non-crystalline InGaZnO₄ formed by cooling at 270 kelvin per picosecond, Ga atom (bonded to 4 O at 1.78 to 1.89 Å), quenched structure 1, no defects
functional: r2SCAN meta-GGA
remark: such values missed their lab check; a learned potential made the glass
quadrupole coupling C_Q of ⁷¹Ga: -19.3 MHz
field-gradient asymmetry η: 0.66

wurtzite GaN doped with 33.3% Lu on the cation sites, (0001) thin film under -2% biaxial strain, one quasirandom Ga₃₂Lu₁₆N₄₈ supercell, monodomain state
functional: r²SCAN+rVV10
clamped-ion piezoelectric constant e33: -0.91 C/m²
internal-strain part of the piezoelectric constant e33: 2.07 C/m²
clamped-ion elastic constant C33: 374 GPa